compound & system & functional & remark & segregation energy from its most stable form, off the lattice sites beside an empty Si site, in bulk NiSi2 (negative if bound) [eV] \\
\hline
C substituting for Si at the (111)[1$\bar{1}$0] Σ3 symmetric tilt grain boundary in fluorite-type NiSi$_{2}$ & replacing the most tightly squeezed silicon atom, one solute atom for every 0.88 nm² & r2SCAN & not checked against measurements; the solute relaxes over 1 Å off that site & 0.12 \\